We ran DFT-HSE06 on GeSi5As4 in C2/m and found that its theoretical minimum direct band gap is 1.59 eV.
We ran DFT-HSE06 on tetragonal Ti2GeO6 in I41/amd, #141 and found that its theoretical minimum direct band gap is 4.07 eV.
When tetragonal Pr2Fe2O3S2 in I4/mmm, #139 is calculated with DFT-HSE06 (remark: 4f levels left out), the theoretical minimum direct band gap is 3.04 eV.
When orthorhombic InAl2As3 in Cmc21, #36 is calculated with r2SCANh, the theoretical minimum direct band gap is 2.26 eV and the calculated density is 4.47 g cm⁻³.